Formula & Symmetry & Case & Method & Remark & Result \\
\hline
Mg4In2N & I41/amd & - & DFT-r2SCAN & - & plasma energy 3.8 eV; root mean square Fermi speed 0.84 ×10⁶ m/s; coupling weighted logarithmic mean phonon energy 18 meV; coupling weighted root mean square phonon energy 26 meV; lambda times mean square phonon energy 110 meV²; phonon energy below which half of lambda lies 18 meV \\
AgMgRhF6 & P-31c & electrons & r2SCAN with spin–orbit coupling & The electrons are so heavy that they may hop rather than move in bands, which the calculation assumes & highest power factor over relaxation time (300 K) 14 ×10¹⁰ W/(m K² s); highest power factor over relaxation time (600 K) 17 ×10¹⁰ W/(m K² s); highest power factor over relaxation time (900 K) 15 ×10¹⁰ W/(m K² s) \\
CsGa7 & R-3m & - & DFT-r2SCAN & - & superconducting temperature at other mu star (0.10) 2.2 K; superconducting temperature at other mu star (0.16) 0.90 K \\
tetragonal yttrium palladium germanide (YPd$_2$Ge$_2$) & #139 & - & DFT-r2SCAN & - & mean phonon frequency (Y) 111 cm-1; mean phonon frequency (Pd) 118 cm-1; mean phonon frequency (Ge) 175 cm-1 \\